r2SCAN predicts that GaCuLaSrO<sub>5</sub> in Cm (absolute temperature 300 K) has a κ<sub>L</sub> of 2.5 W m-1 K-1, an isotopically pure κ<sub>ph</sub> of 2.5 W m-1 K-1, a lattice thermal conductivity of a polycrystal with 100 nm grains of 2.0 W m-1 K-1, a thermal diffusivity of the lattice of 0.99 mm²/s, a volumetric specific heat at constant volume of 2.52 MJ/(m³ K) and a heat-capacity-weighted anharmonic phonon linewidth as a percentage of frequency of 3.8.

r2SCAN predicts that SnMgF<sub>6</sub> in R-3 (absolute temperature 300 K) has a κ<sub>L</sub> of 6.2 W m-1 K-1, an isotopically pure κ<sub>ph</sub> of 6.2 W m-1 K-1, a lattice thermal conductivity of a polycrystal with 100 nm grains of 4.9 W m-1 K-1, a thermal diffusivity of the lattice of 2.4 mm²/s, a volumetric specific heat at constant volume of 2.53 MJ/(m³ K) and a heat-capacity-weighted anharmonic phonon linewidth as a percentage of frequency of 2.3.

r2SCAN+rVV10 gives TiOF<sub>2</sub> in C222<sub>1</sub> (absolute temperature 300 K) a κ<sub>L</sub> of 4.7 W m-1 K-1, an isotopically pure κ<sub>ph</sub> of 4.7 W m-1 K-1, a lattice thermal conductivity of a polycrystal with 100 nm grains of 3.7 W m-1 K-1, a thermal diffusivity of the lattice of 1.8 mm²/s, a volumetric specific heat at constant volume of 2.67 MJ/(m³ K) and a heat-capacity-weighted anharmonic phonon linewidth as a percentage of frequency of 2.9.

r2SCAN+rVV10 gives In<sub>2</sub>Sr<sub>3</sub>As<sub>4</sub> in C2/c (absolute temperature 600 K) a lattice contribution to the thermal conductivity parallel to a of 0.66 W m-1 K-1, a lattice thermal conductivity along [010] of 0.70 W m-1 K-1 and a κ<sub>L</sub>,c of 0.51 W m-1 K-1.

r2SCAN+U predicts that Cr<sub>3</sub>O<sub>4</sub> in I4<sub>1</sub>/amd (absolute temperature 300 K) has a κ<sub>L</sub> of 17 W m-1 K-1, an isotopically pure κ<sub>ph</sub> of 17 W m-1 K-1, a lattice thermal conductivity of a polycrystal with 100 nm grains of 8.1 W m-1 K-1, a thermal diffusivity of the lattice of 5.9 mm²/s, a volumetric specific heat at constant volume of 2.95 MJ/(m³ K) and a heat-capacity-weighted anharmonic phonon linewidth as a percentage of frequency of 1.4.

r2SCAN predicts that AlPtCa<sub>2</sub>O<sub>6</sub> in P2<sub>1</sub>/c (absolute temperature 600 K) (remark: metallic, and in good metals electrons carry most of the heat; the lattice part leaves out scattering by electrons, so may be too high) has a lattice contribution to the thermal conductivity parallel to a of 3.7 W m-1 K-1, a lattice thermal conductivity along [010] of 3.9 W m-1 K-1 and a κ<sub>L</sub>,c of 4.2 W m-1 K-1.

r2SCAN+U predicts that VCsF<sub>4</sub> in P2/c (absolute temperature 300 K) has a κ<sub>L</sub> of 1.4 W m-1 K-1, an isotopically pure κ<sub>ph</sub> of 1.4 W m-1 K-1, a lattice thermal conductivity of a polycrystal with 100 nm grains of 1.4 W m-1 K-1, a thermal diffusivity of the lattice of 0.67 mm²/s, a volumetric specific heat at constant volume of 2.15 MJ/(m³ K) and a heat-capacity-weighted anharmonic phonon linewidth as a percentage of frequency of 4.8.

r2SCAN+rVV10 gives 1T-Gd2CCl2 in P-3m1 (at 600 K) a κ<sub>L</sub> of 2.9 W m-1 K-1, an isotopically pure κ<sub>ph</sub> of 2.9 W m-1 K-1, a lattice thermal conductivity of a polycrystal with 100 nm grains of 2.2 W m-1 K-1, a thermal diffusivity of the lattice of 1.6 mm²/s, a volumetric specific heat at constant volume of 1.80 MJ/(m³ K) and a heat-capacity-weighted anharmonic phonon linewidth as a percentage of frequency of 4.6.

r2SCAN+U gives VMgO<sub>2</sub> in R-3m (absolute temperature 300 K) a lattice contribution to the thermal conductivity parallel to a of 30 W m-1 K-1, a lattice thermal conductivity along [010] of 30 W m-1 K-1 and a κ<sub>L</sub>,c of 33 W m-1 K-1.

r2SCAN predicts that Nb5B6 in Cmmm (at 600 K) (remark: metallic, and in good metals electrons carry most of the heat; by r2SCAN, their part is 59 W/(m K) at 300 K; the lattice part leaves out scattering by electrons, so may be too high) has a lattice contribution to the thermal conductivity parallel to a of 47 W m-1 K-1, a lattice thermal conductivity along [010] of 27 W m-1 K-1 and a κ<sub>L</sub>,c of 48 W m-1 K-1.

r2SCAN predicts that BeS in P6<sub>3</sub>mc (absolute temperature 300 K) has a κ<sub>L</sub> of 110 W m-1 K-1, an isotopically pure κ<sub>ph</sub> of 110 W m-1 K-1, a lattice thermal conductivity of a polycrystal with 100 nm grains of 41 W m-1 K-1, a thermal diffusivity of the lattice of 51 mm²/s, a volumetric specific heat at constant volume of 2.08 MJ/(m³ K) and a heat-capacity-weighted anharmonic phonon linewidth as a percentage of frequency of 0.32.

r2SCAN+rVV10 gives ordered Ba<sub>0.5</sub>Sr<sub>0.5</sub>Te<sub>2</sub> in P4/nbm (absolute temperature 300 K) a lattice contribution to the thermal conductivity parallel to a of 1.6 W m-1 K-1, a lattice thermal conductivity along [010] of 1.6 W m-1 K-1 and a κ<sub>L</sub>,c of 1.4 W m-1 K-1.

r2SCAN predicts that La<sub>4</sub>N<sub>2</sub>S<sub>3</sub> in C2/c (absolute temperature 600 K) has a lattice contribution to the thermal conductivity parallel to a of 0.96 W m-1 K-1, a lattice thermal conductivity along [010] of 1.1 W m-1 K-1 and a κ<sub>L</sub>,c of 1.0 W m-1 K-1.

r2SCAN gives Ni2GaSeS2 in P1 (at 600 K) a lattice contribution to the thermal conductivity parallel to a of 1.8 W m-1 K-1, a lattice thermal conductivity along [010] of 1.7 W m-1 K-1 and a κ<sub>L</sub>,c of 1.8 W m-1 K-1.

r2SCAN+U predicts that Ta<sub>2</sub>Ni<sub>4</sub>O<sub>9</sub> in P-3c1 (absolute temperature 600 K) has a lattice contribution to the thermal conductivity parallel to a of 4.0 W m-1 K-1, a lattice thermal conductivity along [010] of 4.0 W m-1 K-1 and a κ<sub>L</sub>,c of 3.8 W m-1 K-1.

r2SCAN predicts that Ni<sub>2</sub>Ti<sub>2</sub>GeSb in I-42d (absolute temperature 300 K) (remark: metallic, and in good metals electrons carry most of the heat; the lattice part leaves out scattering by electrons, so may be too high) has a κ<sub>L</sub> of 9.7 W m-1 K-1, an isotopically pure κ<sub>ph</sub> of 10 W m-1 K-1, a lattice thermal conductivity of a polycrystal with 100 nm grains of 5.9 W m-1 K-1, a thermal diffusivity of the lattice of 4.1 mm²/s, a volumetric specific heat at constant volume of 2.39 MJ/(m³ K) and a heat-capacity-weighted anharmonic phonon linewidth as a percentage of frequency of 0.59.